First-principles data

Calculations on Sr$_2$ZnTeO$_6$ (No. 87) with r2SCAN+rVV10 yield an atomic volume of 12.4 A^3/atom.
With DFT (PBEsol), we obtain for YIr2Si2 (I4/mmm) a ΔH$_f$ of -1.13 eV per atom.
With r2SCAN meta-GGA, we obtain for Zr$_2$BN (No. 63) a ΔH$_f$ of -1.37 eV per atom.
With HSE06 hybrid DFT, we obtain for cubic Pb$_2$MgWO$_6$ (remark: without LO-TO splitting) a highest-frequency Γ mode without LO–TO splitting of 867 cm^-1.
Calculations on Hg3SiF6 (C2/m) with rev-vdW-DF2 yield a ΔH$_f$ of -2.15 eV per atom.
Calculations on AcAlSi (No. 187) with anisotropic Eliashberg theory in PBEsol yield a superconducting critical temperature T$_c$ (anisotropic Migdal–Eliashberg) of 0.0 K.
Calculations on Li7BaZn (Pmm2) with r2SCAN meta-GGA yield a crystal density of 1.88 g cm⁻³ and a cohesion energy of 1.63 eV per atom.
With r2SCAN+rVV10, we obtain for SrZnOS (P63mc) a magnetization M of 0.00 Bohr magnetons per atom.